HSE06 gives HgZnMgO$_{3}$ (P2/m, monoclinic) an average bond length from Zn to its 6 closest atoms of 2.140 angstrom and an average bond length from Mg to its 6 closest atoms of 2.129 angstrom.
PBEsol predicts that Sn$_{2}$Zn$_{2}$Se$_{3}$Te (Cm, monoclinic) has an average bond length from Zn to its 6 closest atoms of 2.891 angstrom.
r2SCAN gives ZnMgSiS$_{4}$ (Imma, orthorhombic) an average bond length from Zn to its 6 closest atoms of 2.519 angstrom.